{"formula": "MgCd2Te3", "sg": "Cm", "case": "on the lattice of MgZn2Te3", "xc": "PET-MAD-S 1.6 (machine-learned potential)", "shear modulus (Hill average) [GPa]": 9.10, "Young's modulus (Hill average) [GPa]": 26.14, "Poisson's ratio (Hill average)": 0.436, "longitudinal speed of sound in a polycrystal [km/s]": 3.732, "transverse speed of sound in a polycrystal [km/s]": 1.252, "elastic Debye temperature [K]": 136.3}
{"formula": "cubic ordered Cd0.25Hg0.75S", "sg": "P-43m, no. 215", "case": "at the lattice parameters of MgHg3S4", "xc": "PBEsol", "shear modulus (Hill average) [GPa]": 14.42, "Young's modulus (Hill average) [GPa]": 40.40, "elastic constant C11 [GPa]": 78.06, "elastic constant C12 [GPa]": 63.18, "elastic constant C44 [GPa]": 22.41, "Poisson's ratio (Hill average)": 0.401}
{"formula": "cubic AuFe4Mo", "sg": "F-43m, no. 216", "xc": "MACE-MPA-0 (machine-learned potential)", "shear modulus (Hill average) [GPa]": 94.92, "Young's modulus (Hill average) [GPa]": 244.0, "elastic constant C11 [GPa]": 294.6, "elastic constant C12 [GPa]": 137.0, "elastic constant C44 [GPa]": 107.5, "Poisson's ratio (Hill average)": 0.285}
{"formula": "HfGaB4", "sg": "Immm", "xc": "MACE-MPA-0 (machine-learned potential)", "shear modulus (Hill average) [GPa]": 114.8, "Young's modulus (Hill average) [GPa]": 286.7, "Poisson's ratio (Hill average)": 0.249, "longitudinal speed of sound in a polycrystal [km/s]": 6.457, "transverse speed of sound in a polycrystal [km/s]": 3.733, "elastic Debye temperature [K]": 576.6}